Calculated properties

formula & symmetry & system & method & result \\
\hline
MnCl$_{2}$ & Fd$\bar{3}$m & (100) facet & r²SCAN+U+rVV10 & ionisation energy 6.53 eV \\
LiBeSb & P6$_{3}$mc & - & HSE06 & calculated E$_{g}$ 1.33 eV \\
LaIrSb3 & Pbcm & gap: HSE06, wavelength: 193, period: 100, width: 30, height: 150 & r²SCAN, with independent particles & 193 nm refractive index (RI) of the film 1.55; extinction coefficient k of the film at 193 nm 2.28 \\
Zr$_{2}$TiO$_{3}$ & P$\bar{6}$ & - & r²SCAN+U & highest magnetic moment on any atom 0.71 μ_B; magnetization 0.00 T; E(lowest non-FM order) − E(FM) -53.8 meV per magnetic atom \\
ordered Rb$_{1.5}$K$_{0.5}$BaCu & P3m1 & - & r²SCAN & magnetization M 0.00 Bohr magnetons per atom \\
CaCoO$_{2}$ & R$\bar{3}$m & - & r²SCAN & volume per atom 11.3 Å3/atom \\
Li$_{2}$InSb & Fm$\bar{3}$m & - & r²SCAN+rVV10 & K$_{0}$ 35 GPa \\
ordered Sn$_{0.2}$Ge$_{0.8}$Se & R3m & - & r²SCAN+rVV10 & magnetization M 0.00 Bohr magnetons per atom \\